{"formula": "Au4Cu", "sg": "I4/mmm", "xc": "EAM (force field)", "lowest optical phonon at the zone centre (negative if imaginary) [cm⁻¹]": 51.63}
{"formula": "(100)-oriented Y3Fe2B2N3 surface", "sg": "I4/mmm", "case": "3.4 Å film", "xc": "DFT (LDA)", "work function [eV]": 2.84}
{"formula": "YZn2Al2", "sg": "Fmmm", "xc": "DFT-PBEsol", "density of states within about 0.4 eV of the Fermi level [states/eV per atom]": 0.275}
{"formula": "W2Ru3Pt", "sg": "P1", "xc": "DFT-PBEsol", "density of states within about 0.4 eV of the Fermi level [states/eV per atom]": 0.941}
{"formula": "MnOF2", "sg": "P21/c", "case": "(010) surface, 12.3 Å film", "xc": "DFT-HSE06", "net moment [μB per atom]": 1.00}
{"formula": "SiGe", "sg": "P63mc", "case": "Mn substituting for Si (site 1 of 3), 1 in 18", "xc": "PBEsol0", "remark": "doubtful: the moment doesn't fit the electron count, so bands are partly filled on this k-mesh", "calculated gap between filled and empty levels [eV]": 0.000, "net spin moment of the cell [μB]": 4, "largest spin moment on one atom [μB]": 4.006}
{"formula": "NdBi2O4I", "sg": "P4/mmm", "xc": "PBEsol+SOC", "density of states within about 0.4 eV of the Fermi level [states/eV per atom]": 0.618, "largest spin moment on one atom [μB]": 2.756, "largest orbital moment on one atom, in size [μB]": 1.835}
{"formula": "HfZrTa2Se8", "case": "two-dimensional structure", "xc": "DFT-HSE06", "work function [eV]": 4.93}